Computed values

crystal	system	theory	remark	transition level below conduction band (+1/0) [eV]	transition level below conduction band (0/-1) [eV]	transition level above valence band (+1/0) [eV]	transition level above valence band (0/-1) [eV]
substitutional nitrogen impurity (N_O) in low-density (5.24 g cm⁻³) amorphous InGaZnO4	at an O position whose bonds measured 1.86 and 1.89 Å to Zn and 2.05 Å to In before the defect was introduced	HSE	a learned potential made the glass; not checked against measurements, and a related check on crystals missed; a single hole may be bound too weakly; one site in one model	1.38	0.62	1.21	1.97